Simulation summary

| compound | system | theory | remark | Te 3d ΔBE (initial state, defective minus perfect crystal, 2-atom average at 5.2 Å from the defect center) [eV] | Cd 3d ΔBE (initial state, defective minus perfect crystal, 2-atom average at 5.4 Å from the defect center) [eV] | Te 3d XPS binding energy shift from the pristine host (initial-state approximation, one atom 5.4 Å away from the defect center) [eV] | Cd 3d XPS binding energy shift from the pristine host (initial-state approximation, one atom 6.2 Å away from the defect center) [eV] | Cd 3d ΔBE (initial state, defective minus perfect crystal, 2-atom average at 6.5 Å from the defect center) [eV] |
|---|---|---|---|---|---|---|---|---|
| zinc-blende CdTe | vacancy-fluorine pair (V$_{\mathrm{Cd}}$–F$_{\mathrm{Te}}$), charge +1 | r2SCAN | such values missed their lab check, which had only other elements | 0.18 | 0.59 | 0.35 | -0.05 | 0.17 |